Calculated properties

a single Ir adatom on Cu(111) under 3% of biaxial tension
functional: GGA-PBEsol
remark: not checked against measurements; functionals disagree on its spin
hopping diffusion barrier in the easiest direction: 0.090 eV

cubic Ta (space group Im-3m), random substitution of tantalum by silicon, N$_{defects}$/N$_{sites}$ = 3.0/100, static ions, directional average
functional: r2SCAN + Kubo-Greenwood on PBEsol geometries
remark: not checked against measurements
residual resistivity: 15.5 μΩ cm
residual resistivity per defect concentration: 5.2 μΩ cm per % of sites

zircon-type HfSiO$_4$, vacancy–B defect pair (v$_\text{O}$–B$_\text{Si}$), ground-state configuration in each charge state
functional: DD-r2SCAN
remark: not checked against measurements
transition level above valence band (+1/0): 5.60 eV
pressure coefficient of the transition level's height above the valence band (+1/0): -1 meV/GPa
pressure coefficient of the transition level's depth below the conduction band (+1/0): 26 meV/GPa

In-terminated InAs(001)/HfO$_2$ heterostructure, O atom (bonded to 2 Hf at 1.92 to 2.01 Å with an angle of 138°; 2.6 Å into the amorphous HfO2 from the interface) in a stack
functional: HSE06
remark: one small model of the interface
intrinsic-atomic-orbital (IAO) charge of O (ground state): -0.74 e

bixbyite In$_2$O$_3$, interstitial H atom (H$_\text{i}$), ground-state configuration in each charge state
functional: HSE06
remark: not checked against measurements
lowest principal value of the elastic dipole (positive if it expands the crystal) (charge +1, Fermi level at the valence band top): 2.8 eV
middle principal value of the elastic dipole (positive if it expands the crystal) (charge +1, Fermi level at the valence band top): 3.4 eV
highest principal value of the elastic dipole (positive if it expands the crystal) (charge +1, Fermi level at the valence band top): 5.3 eV

diamond cubic Si (space group Fd-3m), H–C defect pair (H$_\text{i}$–C$_\text{Si}$), charge +1, C3v symmetry, local vibrational mode: the 2nd highest of 4, a bend or wag of H across its bond to C, 2-fold degenerate
functional: RPBE at r2SCAN's lattice
harmonic wavenumber (64-site cell): 868 cm-1

amorphous In-Ga-Zn oxide (In:Ga:Zn = 4:2:3), In atom (bonded to 6 O; 2.90 Å from the defect) at an O vacancy holding two H (charge +2; as one H on metal and a hydroxyl; the missing O was bonded to 2 In and 2 Ga; nearest metals Ga at 1.8 Å, Ga at 2.2 Å, In at 2.4 Å, In at 2.5 Å and Zn at 3.5 Å)
functional: r²SCAN
remark: not checked against measurements; a learned potential made the glass; without the cell's charged background, about 0.2 eV higher per unit of positive charge; with the core hole its sign may differ
initial-state In 1s binding-energy shift (relative to its element's mean in the defect-free film): 0.25 eV
initial-state In 1s binding-energy shift (relative to the same atom without the defect): 0.25 eV

Nb:ZrO$_2$, monoclinic P21/c, with Nb on 12.5% and compensating vacancies on 3.12% of the cation sites, zero external stress, random alloy modelled by one Zr$_{27}$Nb$_4$O$_{64}$ SQS
functional: LDA
remark: not checked against measurements
energy relative to the polar Pca21 phase: -47.1 meV per formula unit

NH on the (0001) face of low-quartz SiO$_2$ bearing 9.7 geminal silanol groups per nm², non-dissociative adsorption, θ = 0.70 nm⁻²
functional: ωB97M-V//r2SCAN+rVV10
remark: the same calculation in r2SCAN+rVV10 missed its lab check; at best metastable, as a reacted form is lower in r2SCAN+rVV10
adsorption energy (negative if bound): -0.32 eV

rutile SnO2 (space group P42/mnm), Na migration by the interstitial mechanism, path: the lowest for long-range travel along one line, charge +1
functional: r²SCAN
remark: not checked against measurements
migration barrier at a hydrostatic volume change of -1.5%: 0.283 eV
migration barrier at a hydrostatic volume change of +1.5%: 0.243 eV
migration barrier at -2% biaxial strain in the (001) plane: 0.326 eV
migration barrier at +2% biaxial strain in the (001) plane: 0.208 eV
migration barrier at -1% strain under uniaxial stress along [100] in the most favourable orientation: 0.299 eV
migration barrier at +1% strain under uniaxial stress along [100] in the most favourable orientation: 0.288 eV

surface reaction MoOCl$_4$_ads → MoOCl$_3$_ads + Cl_ads on Mo(110) with 23.2 × 10¹⁴ cm⁻² of preadsorbed B, in-plane cell area 1.12 nm²
functional: optB88-vdW//rev-vdW-DF2
remark: the same calculation in rev-vdW-DF2 missed its lab check on clean surfaces' barriers; an adsorbed state may be short-lived
activation barrier from the adsorbed reactant: 0.21 eV

exchange reaction WF$_6$(g) + SiH$_2$I$_2$(g) → WF$_5$I(g) + SiH$_2$FI(g)
functional: ωB97X-D3(BJ)
W-F distance (reacting bond in the first reactant): 1.84 Å
W-F Mayer bond order (reacting bond in the first reactant): 1.09
Hirshfeld charge on the W in the first reactant: 0.99 e
Si-I distance (reacting bond in the second reactant): 2.41 Å
Si-I Mayer bond order (reacting bond in the second reactant): 1.18
Hirshfeld charge on the Si in the second reactant: 0.24 e